Calculated properties

PBEsol gives Sn<sub>4</sub>Ge<sub>7</sub>C (space group No. 156) a wavenumber of the lowest-lying optical phonon at the Brillouin zone centre (negative if imaginary) of 24.83 cm-1.
SevenNet-l3i5 (machine-learned potential) predicts that cubic antiperovskite Sr<sub>3</sub>SiO has a wavenumber of the lowest-lying optical phonon at the Brillouin zone centre (negative if imaginary) of 57.35 cm-1.
GFN1-xTB (tight binding) gives Sn3SiGe4 (space group Amm2) (+1% biaxial strain in the (100) plane, other dimensions held) a wavenumber of the lowest-lying optical phonon at the Brillouin zone centre (negative if imaginary) of 37.04 cm-1.
r²SCAN predicts that Tl2SCl6 (space group Immm) (on the lattice of K2SCl6) has a wavenumber of the lowest-lying optical phonon at the Brillouin zone centre (negative if imaginary) of 31.35 cm-1.
PBEsol predicts that BePb4S5 (space group Immm) has a wavenumber of the lowest-lying optical phonon at the Brillouin zone centre (negative if imaginary) of -285.3 cm-1.
r²SCAN gives In<sub>2</sub>Au<sub>4</sub>PBi (space group No. 139) a wavenumber of the lowest-lying optical phonon at the Brillouin zone centre (negative if imaginary) of -30.07 cm-1.
LDA gives Ti2HfSb (space group P4/mmm) a wavenumber of the lowest-lying optical phonon at the Brillouin zone centre (negative if imaginary) of 118.6 cm-1.
HSE06 predicts that Hf3Ru2Pt (space group P4/mmm) has a wavenumber of the lowest-lying optical phonon at the Brillouin zone centre (negative if imaginary) of 58.84 cm-1.
PBEsol gives CaSbAsO<sub>6</sub> (space group No. 149) a wavenumber of the lowest-lying optical phonon at the Brillouin zone centre (negative if imaginary) of 153.7 cm-1, an average electronic part of the relative permittivity of 3.672, a directionally averaged lattice thermal conductivity κ<sub>L</sub> at 300 K of 10.13 W/mK, a lattice thermal conductivity κ<sub>⊥</sub> (normal to c) at 300 K of 12.65 W/mK, a lattice thermal conductivity parallel to c (300 K) of 5.085 W/mK and a mean κ<sub>lat</sub> of the monoisotopic crystal at T = 300 K of 10.21 W/mK.
PBEsol gives ScZrRuFe (space group No. 216) a wavenumber of the lowest-lying optical phonon at the Brillouin zone centre (negative if imaginary) of 183.1 cm-1.
HSE06 predicts that Al2AsSb (space group P-4m2) (-2.4% biaxial strain in the (001) plane) has a wavenumber of the lowest-lying optical phonon at the Brillouin zone centre (negative if imaginary) of 82.31 cm-1.
PET-OMat-S (machine-learned potential) gives Mg<sub>3</sub>Rh<sub>2</sub>PdIn<sub>3</sub> (space group No. 189) a wavenumber of the lowest-lying optical phonon at the Brillouin zone centre (negative if imaginary) of 78.24 cm-1.
PET-OMAD-S (machine-learned potential) gives Cu<sub>4</sub>ZrTe<sub>4</sub> (space group No. 121) a wavenumber of the lowest-lying optical phonon at the Brillouin zone centre (negative if imaginary) of 57.74 cm-1.
BLYP+D3(BJ) predicts that Ba<sub>2</sub>MgS<sub>2</sub>Br<sub>2</sub> (space group No. 139) has a wavenumber of the lowest-lying optical phonon at the Brillouin zone centre (negative if imaginary) of 60.10 cm-1.
PET-OMat-S (machine-learned potential) predicts that Rb<sub>2</sub>KTeH (space group No. 123) has a wavenumber of the lowest-lying optical phonon at the Brillouin zone centre (negative if imaginary) of 31.98 cm-1.
r²SCAN gives InHCl (space group I4/mmm) a wavenumber of the lowest-lying optical phonon at the Brillouin zone centre (negative if imaginary) of 26.09 cm-1.
HISS gives GeCu<sub>2</sub>O<sub>4</sub> (space group No. 70) ((110) plane strained biaxially by +2%) a wavenumber of the lowest-lying optical phonon at the Brillouin zone centre (negative if imaginary) of 119.1 cm-1.
EAM (force field) predicts that CoNi<sub>3</sub> (space group No. 139) has a wavenumber of the lowest-lying optical phonon at the Brillouin zone centre (negative if imaginary) of 205.4 cm-1.
rev-vdW-DF2 gives ZrRuIrAl (space group No. 216) a wavenumber of the lowest-lying optical phonon at the Brillouin zone centre (negative if imaginary) of 184.2 cm-1.
r²SCAN gives InAl<sub>4</sub>Sb<sub>4</sub>As (space group No. 160) a wavenumber of the lowest-lying optical phonon at the Brillouin zone centre (negative if imaginary) of 32.44 cm-1.
PBEsol gives perovskite potassium zinc fluoride (P = 10 GPa) a wavenumber of the lowest-lying optical phonon at the Brillouin zone centre (negative if imaginary) of 148.1 cm-1.
optB86b-vdW predicts that VMnAl2 (space group F-43m) has a wavenumber of the lowest-lying optical phonon at the Brillouin zone centre (negative if imaginary) of 204.4 cm-1.
HSE03 predicts that Au<sub>2</sub>Se (space group No. 164) has a wavenumber of the lowest-lying optical phonon at the Brillouin zone centre (negative if imaginary) of 79.45 cm-1.
PET-OMAD-S (machine-learned potential) predicts that MgTiGa<sub>2</sub> (space group No. 123) (+0.8% [001] uniaxial strain) has a wavenumber of the lowest-lying optical phonon at the Brillouin zone centre (negative if imaginary) of 143.1 cm-1.